Simulation summary

At the r2SCAN level, the recoil ejection of SiCl from the surface of H-passivated Si(100)-2×1 (one H on every dimer atom) after H-to-Cl exchange at an areal density of 5.1 nm⁻² (kick along the outward normal to the group SiCl as a whole, which has 3 Si-Si bonds to the surface and whose Si lies 1.93 Å below the highest atom, 1.18 nm² cell at 0 K) (remark: this method missed its lab check on differences between elements' cohesive energies) shows an energy to remove a neutral SiCl fragment to infinity without any relaxation of 6.25 eV.